HgCs2S2O6 (R-3m) was studied in PBEsol, where its volume equals 18 A^3/atom.